{"compound": "SiO₂(101) (α-cristobalite, 4.9 single silanols/nm²)", "system": "band of the symmetric C-H stretch of CH3 bonded to O (2 modes per cell) at the reacting site after the step O-H* + SiPh(OMe)3 → O-SiPh(OMe)2* + MeOH, cell area 1.6 nm²", "method": "r2SCAN+rVV10", "remark": "such values missed their lab check in r2SCAN+rVV10; the product may have lower forms", "intensity-weighted harmonic frequency ΣI_iω_i/ΣI_i [cm^-1]": 3017, "anharmonic frequency (Morse estimate) [cm^-1]": 2888, "harmonic vibrational frequency upon H-to-D isotopic substitution [cm^-1]": 2160}
{"compound": "clean Ru(0001)", "system": "trimethylaluminium adsorbed on a full inhibitor layer of butanethiol (bound by BuSH → C4H9S* + ½ H2; 5.7 per nm²), less one molecule per cell,, 1.57 nm² supercell", "method": "transition-state theory on r2SCAN+rVV10", "remark": "not checked against measurements; with estimated vibrations", "Arrhenius E_des for intact molecular desorption at 250 °C [eV]": 0.31, "log10 of the attempt frequency for molecular desorption in s⁻¹ at 250 °C": 15.9, "log10[k_des,mol (s⁻¹)] at 150 °C": 12.2, "log10[k_des,mol (s⁻¹)] at 250 °C": 12.9}
{"compound": "HI* + O* → OH* + I* on Mo(111)", "method": "rev-vdW-DF2", "stretched I-H bond length in the TS geometry (bond breaking) [angstrom]": 1.73, "length of the forming H-O bond in the transition state [angstrom]": 3.38, "ν_imag of the transition state (magnitude, slab frozen) [cm^-1]": 21, "net QTAIM charge on the adsorbate in the transition state [e]": -1.16, "ΔZPE‡ (forward) [eV]": -0.02}
{"compound": "diamond cubic Si", "space_group": "Fd-3m", "system": "Y on Si's site, net spin 1 μB at charge 0 and 0 μB at charge -1", "method": "DD-r2SCAN", "(0/-1) charge transition level above the VBM [eV]": 0.54, "(0/-1) charge transition level below the CBM [eV]": 0.61}
{"compound": "molecular O₂ interstitial defect in low-density a-InGaZnO₄ (5.53 g/cc)", "system": "vs. gas-phase O₂, Fermi level set to the CB edge, site by a void, relaxed structure for q = 0: triplet O₂, zero metal coordination on each O", "method": "HISS", "remark": "a learned potential made the glass; not checked against measurements, and a related check on crystals missed; without dispersion; one site in one model; includes a lasting rearrangement of the glass", "defect formation energy, q = 0 [eV]": 0.46, "defect formation energy, q = -2 [eV]": -1.76}
{"compound": "V_O with 2 added F near the a-Al₂O₃/a-InGaZn₄O₇ interface", "system": "at a depth of 5.2 Å in amorphous Al₂O₃ from interface 1", "method": "HISS", "remark": "one site in one model; a nearby site is lower; a lower state of another sort isn't counted; includes a wider rearrangement of the stack; a lower structure may be missing; not checked against measurements", "passivation energy with respect to molecular F₂ for EF at midgap of amorphous InGaZn₄O₇ (exothermic < 0) [eV]": -5.05, "E_pass for passivation with 2 HF molecules and H₂ evolution, negative if exothermic, EF = midgap of amorphous InGaZn₄O₇ [eV]": 1.03}
{"compound": "clean monoclinic HfO₂(001) surface", "system": "C atom (bonded to 2 H, C and S) of intact adsorbed EtSH, surface concentration Γ = 0.95 nm⁻²", "method": "r2SCAN on r2SCAN+rVV10 geometries", "remark": "the surface is metastable, as it has a lower form; at best metastable, as a reacted form is lower", "Bader effective charge of carbon in the ground state [e]": -0.04, "final-state partial charge on C from Bader analysis, including the charge of the core hole [e]": -1.06, "core-hole-induced increase in the adsorbate's Bader electron count (overestimates CT)": 0.18}
{"compound": "α-alumina", "system": "Pb(Al) center, charge -1, atom: Pb with 6 O at 2.19 to 2.47 Å, part of the defect", "method": "r2SCAN", "ground-state partial charge on lead from Bader analysis [e]": 1.35}
{"compound": "gas-phase reaction TaHF4 → TaF3 + HF", "method": "transition-state theory on r2SCAN-D4//PBE0-D3(BJ)", "remark": "not checked against measurements; the saddle lies below the separated products", "log10(k∞/s⁻¹) at 200 °C": -17.2, "log10(k∞/s⁻¹) at 300 °C": -11.6, "log10(k∞/s⁻¹) at 400 °C": -7.8}
{"compound": "gas-phase reaction WCl5 + Si(NH2)3 → WCl4 + SiCl(NH2)3", "system": "second reactant: a molecular model of a K centre, which is a threefold Si with an unpaired electron; surface modeled: silicon nitride", "method": "collision theory for hard spheres 5 Å across", "remark": "not checked against measurements; no saddle was found, and the real rate may be far lower; the pair has a much lower bound form, so the molecule may stay on the site instead", "upper bound on log10 k_HPL at 100 °C (k in cm³/molecule/s)": -9.6, "upper bound on log10 k_HPL at 200 °C (k in cm³/molecule/s)": -9.5, "upper bound on log10 k_HPL at 300 °C (k in cm³/molecule/s)": -9.5, "upper bound on log10 k_HPL at 400 °C (k in cm³/molecule/s)": -9.4}